{"compound": "4H-SiC (P63mc) with O on 6.25% of the C sites (3.0×10²¹ cm⁻³)", "system": "periodic array of neutral dopants, site beside 4 Si (hexagonal), at the undoped r2SCAN lattice, site symmetry m", "method": "DFT-r2SCAN", "remark": "not checked against measurements; the structure may be peculiar to so small a cell; another form is close in energy, and other methods may prefer it", "mean radius R1 of the first coordination shell of O [Å]": 2.160, "minimum nearest-neighbour distance of O [Å]": 1.711, "d_max(O–NN) [Å]": 2.577, "O off-centering distance [Å]": 0.30, "⟨dNN⟩ of the replaced atom in the pure host [Å]": 1.886, "average relative change in lattice parameter for an unconstrained cell [%]": 0.384}